Crystal; Space group; Theory; Result
Pb3SeTe2; #164; DFT-r2SCAN; "density 8.015 g/cm³; mean distance to the nearest neighbour 3.186 Å; lattice constant a 4.536 Å; lattice constant c 11.11 Å; mean distance from the Pb site to its 6 nearest neighbours 3.209 Å"
Ag3PtNb2; #25; DFT-r2SCAN; "density 11.63 g/cm³; mean distance to the nearest neighbour 2.789 Å; lattice constant a 2.804 Å; lattice constant b 4.207 Å; lattice constant c 8.524 Å; mean distance from the Ag site to its 12 nearest neighbours 2.880 Å"